When the band of the O-H stretch of hydrogen-bonded OH bonded to Ga and In (the lower in wavenumber of 2 such; one mode per cell) at the reacting site after the step O-H* + WF6 → O-WF5* + HF on amorphous InGaZnO4 with 6.9 OH/nm² (in-plane cell area of 1.2 nm²) is calculated with DFT (PBEsol) (remark: not checked against measurements; one small patch, and a learned potential made the glass; the product may have lower forms), the out-of-plane IR intensity per cell is 14 km/mol.